Q: What does DFT-r2SCAN give for Nᵢ× in CrN₂ (P6̄m2) (36-atom cell)?
A: The cell spin magnetic moment is 1 Bohr magnetons and the maximum spin magnetic moment on a single atom is 0.429 Bohr magnetons.

Task: estimate the DFT-PBEsol result for N_O (site 2 of 9) in US₂O₉ (P1̄) (2.78% N).
Answer: cell spin magnetic moment 1 Bohr magnetons

Q: What does DFT-r2SCAN give for Sr_Hf in OII-HfO₂ (1 in 16)?
A: The cell spin magnetic moment is 2 Bohr magnetons and the maximum spin magnetic moment on a single atom is 0.489 Bohr magnetons.

Task: estimate the vdW-DF-C09 result for P substituting for N in NiCN2 (Cmcm) (1 in 16) (remark: doubtful).
Answer: cell spin magnetic moment 0.396 Bohr magnetons and maximum spin magnetic moment on a single atom 1.131 Bohr magnetons

Task: estimate the r2SCAN+D3(BJ)-ATM result for vanadium at the Ti position in TiSi₃C₄ (Amm2) (1 in 6).
Answer: cell spin magnetic moment 1 Bohr magnetons and maximum spin magnetic moment on a single atom 0.758 Bohr magnetons

Q: What does r2SCAN+D3(BJ) give for Se substituting for I in a sheet of ZrS2I2 (1 in 12)?
A: The cell spin magnetic moment is 1 Bohr magnetons and the maximum spin magnetic moment on a single atom is 0.565 Bohr magnetons.

Task: estimate the DFT-PBEsol result for V_Cd× (next to 2 F and 4 O) in Cd₅B₃O₉F (Cm) (36-atom cell).
Answer: cell spin magnetic moment 2 Bohr magnetons and maximum spin magnetic moment on a single atom 0.150 Bohr magnetons

Q: What does MS1 give for Cl_O (site 4 of 6) in TaNbO₅ (P2/m) (1 in 20)?
A: The cell spin magnetic moment is 1 Bohr magnetons and the maximum spin magnetic moment on a single atom is 0.375 Bohr magnetons.